LiY3GeS7 (P63): theory against experiment

### Density
| source | value | notes |
|---|---|---|
| r2SCAN | 3.87 g/cm³ | calculated |
| lab | 3.962 g/cm³ | hexagonal, X-ray density |